Simulation summary

Formula  Symmetry  System  lab value  Method  Remark  Result
iridium trioxide (IrO₃)  R-3c  (11-20) face, t_film = 9.6 Å  -  MACE-MPA-0 (machine-learned potential)  -  surface energy σ 0.4 J/m²
zirconium monosulfide (ZrS)  P4/nmm  point defect Hf_Zr, 1 out of 16  -  DFT-r2SCAN  -  DOS within ~0.4 eV of EF 0.571 states/eV per atom
In5Ga2Sb7  F222  Sn substituting for In (site 3 of 3), 1 in 15  -  SevenNet-0 (machine-learned potential)  -  energy of substitution 0.0 eV
Fr₄OCl₂  I4/mmm  (100) face, t_film = 14.5 Å  -  N12  -  ionization energy 1.8 eV
TaNb₃Pd₈  Immm  -  -  DFT-r2SCAN  -  DOS within ~0.4 eV of EF 0.574 states/eV per atom; Voigt–Reuss–Hill shear modulus 52.25 GPa; Hill-averaged Young's modulus 144.8 GPa; Hill-averaged Poisson ratio 0.386; longitudinal acoustic velocity (polycrystalline average) 4.966 km/s; isotropic aggregate VS 2.138 km/s
In₃BiSSeTe₄  Cm  -  -  r2SCAN+D3(BJ)  -  ρ 6.630 g/cm3; mean nearest-neighbour (NN) spacing 2.825 angstrom; unit-cell parameter a 19.90 angstrom; lattice constant b 4.147 angstrom; lattice constant c 7.179 angstrom; β angle of the conventional unit cell 96.63 deg
Mg₂Ta₂O₇  P-1  (010) face, t_film = 15.4 Å  -  DFT-HSE06  -  surface energy σ 0.9 J/m²
dinickel silicide (Ni₂Si)  P-62m  (10-10) face, t_film = 22.1 Å  -  DFT-PBEsol  -  surface energy σ 2.4 J/m²
AgIn₆Au₅Sn₃  P1  point defect Bi_In (site 1 of 6), 1 out of 12  -  DFT (LDA)  doubtful: it includes the strain energy of another functional's geometry  energy of substitution 0.6 eV
VNbMo₂O₁₀  P4mm  -  -  DFT-r2SCAN  -  unit-cell parameter a 6.860 angstrom; lattice constant c 4.063 angstrom
NiZn₂Al₆  P-62m  (10-10) face, t_film = 6.0 Å  -  DFT (LDA)  -  workfunction 4.4 eV
metallic rhodium (Rh)  Fm-3m  point defect Pb_Rh, 1 out of 27  -  r2SCAN+rVV10  -  DOS within ~0.4 eV of EF 1.380 states/eV per atom
Au₃Ag₂In  Pmmn  -  -  OFR2  -  calculated electronic band gap 0.0 eV
SnSiGe₂  Imm2  (110) face, 3.9 Å slab, dangling bonds saturated with H  -  TASK  -  ionization energy 5.9 eV
zirconium ruthenium phosphide (ZrRuP)  P31m  point defect Sb_P (next to 3 Ru and 6 Zr), 1 out of 9  -  DFT-PBEsol  -  energy of substitution 2.3 eV
orthorhombic calcium titanium oxide  Pnma  point defect Ta_Ti, doped with 12.5% tantalum  undoped CaTiO3 (Pnma): band gap 3.5 eV (approximate value)  DFT-HSE06  doubtful: the moment doesn't fit the electron count, so bands are partly filled on this k-mesh  calculated max. energy gap near EF 3.860 eV; calculated electronic gap between occupied and empty levels 0.000 eV; total spin magnetic moment of the cell 0.500 μB; largest local magnetic moment (spin contribution) 0.084 μB